Computed values

crystal, space group, theory, remark, energy of mixing from CsSrCl3 and CsBaCl3 in the P4/mbm structure [meV/atom]
Ba1 Cl6 Cs2 Sr1, P4/m, BEEF-vdW, doubtful: the cell and its end members may not have kept one structure, 3.452